DFT results

## amorphous InGaZnO4 of low density (5.24 g/cm³), O atom (bonded to 3 In and 1 Ga; to 2 In and 1 Ga without the defect; 3.25 Å from the defect) at an O vacancy (charge +2; the missing O was bonded to 1 In, 1 Ga and 1 Zn; nearest metals In at 2.2 Å, Zn at 2.7 Å, Ga at 2.8 Å, Zn at 3.0 Å and Zn at 3.2 Å)
LAK on r2SCAN geometries results
remark: such values missed their lab check; a learned potential made the glass
C_Q (e²qQ/h) of ¹⁷O: 1.40 MHz